First-principles data

1. H-terminated Si(100)-(2×1) (one H per dimer atom), gain peak (mostly the rock of CH3 bonded to N) in the infrared difference spectrum (after less before, reacting groups only, field normal to the surface, 20 cm-1 line width) of the step Si-H* + Hf(NEtMe)4 → Si-Hf(NEtMe)3* + HNEtMe, cell covering 1.2 square nanometres: r2SCAN+rVV10 (remark: the product may have lower forms) harmonic frequency ω 1242 cm^-1
2. SiO$_2$ (amorphous, surface OH: 4.1 nm⁻²), band of the bend of OH bonded to Si (mixed with the motion of the slab's own bonds; antisymmetric Si-O stretch of OH bonded to Si; the 2nd highest in wavenumber of 4 such; 2 modes per cell), cell covering 1.5 square nanometres: rev-vdW-DF2 (remark: such values missed their lab check in r2SCAN+rVV10; one small patch, and a learned potential made the glass) harmonic freq. (intensity-weighted avg.) 1034 cm^-1